First-principles data

formula & system & functional & remark & result \\
\hline
N vacancy near the interface of SiO2 on Si3N4 (model 2) & at a depth of 4.9 Å in amorphous Si$_{3}$N$_{4}$ from interface 2, 3-fold coordinated by Si & HSE06 & one site in one model; this method missed its lab check & isotropic Si-29 hyperfine coupling constant of the atom with the largest spin density, charge state -2 -224.1 MHz \\
the reactant complex of the gas-phase protolysis Mo(OH)2Cl2 + H2O → Mo(OH)3Cl + HCl & triplet & ωB97X-D3(BJ) & - & length of the Mo–Cl bond that is cleaved in the reaction 2.29 Å; MBO of the Mo–Cl bond that breaks in the reaction 0.94; length of the H–O bond that is cleaved in the reaction 0.97 Å; MBO of the H–O bond that breaks in the reaction 0.95; r_Mo–O (bond formed during the reaction) 2.25 Å; Mayer bond index of the Mo-O bond that the reaction creates 0.34 \\